Computed values

formula, symmetry, method, r²SCAN average force constant of hydrogen [N/m], one-dimensional root-mean-square displacement of hydrogen at 298 K from r2SCAN [angstrom]
trigonal Li₂VHO₂, "P3̄m1, no. 164", "harmonic phonons (r2SCAN, with PBEsol+U's Born charges)", 48, 0.148